Computed values

In4PAsSb2 in #25, (001) plane strained biaxially by +0.5% / r²SCAN / unit-cell edge length a: 4.470 Å / b-axis length: 4.470 Å / c-axis lattice parameter: 12.45 Å / mass per unit volume: 5.398 g cm⁻³ / mean nearest-neighbor separation: 2.703 Å / smallest first-neighbour distance of arsenic: 2.672 Å
Hf3Ru2Co in #123 / r²SCAN / formation energy from the elements: -0.65 eV atom⁻¹
MgCu2GeSe4 in #121 / PET-OMat-S (machine-learned potential) (remark: without LO-TO splitting) / highest phonon wavenumber at q = 0 (without LO–TO splitting): 283 cm^-1
Li3Zr3Pd2PtGa3 in #44 / GGA-PBEsol / formation energy from the elements: -0.73 eV atom⁻¹